Simulation summary

## ordered In0.25Ga0.5Al0.25Sb (C2/m)
HSE06 results
near-Fermi-level density of states (DOS, window half-width ≈ 0.2 eV): 0.419 states/eV per atom

## SnTi3 (Pmmn)
PBEsol+SOC results
near-Fermi-level density of states (DOS, window half-width ≈ 0.2 eV): 1.111 states/eV per atom

## Ta2GaC MAX phase (P63/mmc), +1.2% biaxial strain in the (0001) plane
r2SCAN results
near-Fermi-level density of states (DOS, window half-width ≈ 0.2 eV): 0.384 states/eV per atom
strain energy: 3.894 meV atom⁻¹
mean in-plane stress σ∥ (positive = tensile): 3.486 GPa

## α-tungsten diphosphide
PBEsol results
near-Fermi-level density of states (DOS, window half-width ≈ 0.2 eV): 0.275 states/eV per atom
ħω_p (directional average): 2.833 eV
mean ρ0 × λ over crystal directions: 27.24 10⁻¹⁶ Ω m²

## zirconium monogermanide (Cmcm), (001) in-plane biaxial strain of +3%, no out-of-plane cell relaxation
HSE12 results
near-Fermi-level density of states (DOS, window half-width ≈ 0.2 eV): 0.288 states/eV per atom
average band velocity magnitude at EF: 4.965 10⁵ m/s
strain energy: 31.66 meV atom⁻¹
mean in-plane stress σ∥ (positive = tensile): 8.403 GPa

## rocksalt indium arsenide, -1.5% [110] uniaxial strain
PBEsol results
near-Fermi-level density of states (DOS, window half-width ≈ 0.2 eV): 0.552 states/eV per atom
average band velocity magnitude at EF: 8.498 10⁵ m/s
strain energy: 1.267 meV atom⁻¹
applied uniaxial stress (σ > 0 for tension): -1.160 GPa

## Li2CdF6 (Fm-3m)
WC results
remark: doubtful: a missing or small moment may come from starting with too little spin, or none
near-Fermi-level density of states (DOS, window half-width ≈ 0.2 eV): 0.725 states/eV per atom

## TiMo2 (Cmcm)
AM05 results
near-Fermi-level density of states (DOS, window half-width ≈ 0.2 eV): 0.887 states/eV per atom

## nickel germanide (P213)
HSEsol results
remark: doubtful: the average over energy may be far from the value at the Fermi level itself, and can even change the other way
near-Fermi-level density of states (DOS, window half-width ≈ 0.2 eV): 0.220 states/eV per atom

## ZnY3 (P4/mmm)
LDA (VWN) results
near-Fermi-level density of states (DOS, window half-width ≈ 0.2 eV): 1.347 states/eV per atom
average band velocity magnitude at EF: 2.283 10⁵ m/s

## MnIrCoGe (F-43m), at 6 GPa
PBEsol results
near-Fermi-level density of states (DOS, window half-width ≈ 0.2 eV): 0.265 states/eV per atom
average band velocity magnitude at EF: 5.718 10⁵ m/s
spin polarization near the Fermi level: 95.52 %
largest atomic spin magnetic moment: 3.264 Bohr magnetons

## Sn3Ge2Pb (I-4m2)
PBEsol results
near-Fermi-level density of states (DOS, window half-width ≈ 0.2 eV): 0.138 states/eV per atom
Voigt–Reuss–Hill shear modulus: 21.43 GPa
Hill-averaged Young's modulus: 55.42 GPa
elastic constant C11: 75.89 GPa
elastic constant C12: 23.92 GPa
elastic constant C13: 34.37 GPa

## Hf4AsGeN2 (P-6m2)
LAK results
near-Fermi-level density of states (DOS, window half-width ≈ 0.2 eV): 0.260 states/eV per atom

## AlCuW2 (Pmmm), same cell size and shape as Ti2CuAl
HSE12 results
near-Fermi-level density of states (DOS, window half-width ≈ 0.2 eV): 0.372 states/eV per atom
average band velocity magnitude at EF: 6.235 10⁵ m/s

## PtWHf2 (Fm-3m)
HSE06 results
near-Fermi-level density of states (DOS, window half-width ≈ 0.2 eV): 0.206 states/eV per atom
average band velocity magnitude at EF: 4.295 10⁵ m/s

## Pd2Ta (Immm)
LDA results
remark: doubtful: the average over energy may be far from the value at the Fermi level itself, and can even change the other way
near-Fermi-level density of states (DOS, window half-width ≈ 0.2 eV): 0.571 states/eV per atom